Task: estimate the r²SCAN result for MgTi (P4/nmm, no. 129).
Answer: cell length a 2.882 Å, lattice parameter c 9.360 Å, crystallographic density Dx 3.083 g/cc, mean NN distance 2.848 Å and shortest interatomic contact 2.814 Å

Task: estimate the r²SCAN result for a tantalum dopant on a titanium site (Ta_Ti) in TiMoCu (P4/nmm, no. 129) (1 out of 8).
Answer: cell length a 3.144 Å, lattice parameter c 8.839 Å, mean dopant-site bond length (CN = 9) 2.701 Å and ΔV_atom/V_atom 0.628 %

Q: What does r²SCAN give for Li2YBiTe4 (P2/m, no. 10)?
A: The cell length a is 7.539 Å, the lattice constant b is 4.377 Å and the lattice parameter c is 7.610 Å.

Task: estimate the r²SCAN result for an antimony dopant on an iridium site (Sb_Ir) in IrSn (P-3m1, no. 164) (1 out of 18).
Answer: cell length a 4.054 Å, lattice parameter c 5.571 Å, mean dopant-site bond length (CN = 8) 2.880 Å and ΔV_atom/V_atom 2.124 %

Q: What does r²SCAN give for a tin dopant on an aluminum site (Sn_Al) (next to 6 Al and 6 Cu) in Cu3Al4 (R-3m, no. 166) (25% Sn substitution)?
A: The cell length a is 2.942 Å, the lattice parameter c is 43.16 Å, the mean dopant-site bond length (CN = 12) is 2.879 Å and the ΔV_atom/V_atom is 12.21 %.

Task: estimate the r²SCAN result for Hf3Ta2NbC6 (P-1, no. 2).
Answer: cell length a 3.212 Å, lattice constant b 5.581 Å and lattice parameter c 8.497 Å

Task: estimate the r²SCAN result for K2FeO6I (Fm-3m, no. 225) (remark: not the ground state).
Answer: cell length a 7.847 Å

Q: What does r²SCAN give for Ca3Pt7Zn2 (C2/m, no. 12)?
A: The cell length a is 9.464 Å, the lattice constant b is 5.465 Å and the lattice parameter c is 8.989 Å.

Task: estimate the r²SCAN result for CaBi2RuO6 (R3, no. 146) (remark: doubtful: the cell's symmetry or starting geometry may have kept it from a lower structure).
Answer: cell length a 5.784 Å and lattice parameter c 14.52 Å

Q: What does r2SCAN+rVV10 give for a titanium dopant on a vanadium site (Ti_V) in V2CdCl6 (C2/m, no. 12) (1 out of 6) (remark: not the ground state)?
A: The cell length a is 13.21 Å, the lattice constant b is 3.690 Å, the lattice parameter c is 8.636 Å, the mean dopant-site bond length (CN = 6) is 2.541 Å and the ΔV_atom/V_atom is 0.703 %.

Q: What does r²SCAN give for In7AlP8 (Fmm2, no. 42)?
A: The cell length a is 8.273 Å, the lattice constant b is 16.55 Å and the lattice parameter c is 11.69 Å.

Task: estimate the r²SCAN result for BaSb3 (C2/m, no. 12).
Answer: cell length a 10.92 Å, lattice constant b 8.647 Å and lattice parameter c 6.568 Å